formula; space group; case; theory; remark; result; experimental value
tetragonal La4Au3Zn; P4/mmm, #123; at a pressure of 8 GPa; PBEsol; -; lowest zone-centre optic mode frequency (negative when imaginary) 36.70 1/cm; -
BeSe; P42/mnm; -; HSE06; -; "calculated density 4.088 g/cm3; average distance from each atom to its closest neighbor 2.209 Å; a-axis lattice constant 6.255 Å; c-axis lattice parameter 3.654 Å; average distance from Se to its 4 nearest neighbors 2.231 Å"; BeSe (sphalerite, F-43m): density = 4.315 g/cm³
orthorhombic TiW; Pmm2, #25; -; rev-vdW-DF2; doubtful: the average over energy may be far from the value at the Fermi level itself, and can even change the other way; density of electronic states g(E) within roughly 0.2 eV on either side of the Fermi level 0.878 states/eV per atom; -
rhombohedral Sr3Y4O9; R3, #146; -; evGW0@PBEsol; -; computed Eg 5.2 eV; -